Calculated properties

According to a mean-field microkinetic model on r2SCAN+rVV10//rev-vdW-DF2 (worse than guessing on published processes), molybdenum thermal ALD on the Mo(110) surface by alternating MoCl4 and Si2H6 pulses (doses: 10 Pa for 2 s then 100 Pa for 10 s, with 5 s purges) (remark: this model missed its lab check; some by-products' volatility is assumed; no growth of Mo, with solid MoSi2 favoured; that may be false, as this functional puts deposition too far uphill) has a net growth per cycle (GPC) of Mo at 100 °C of 0.00 atoms/nm².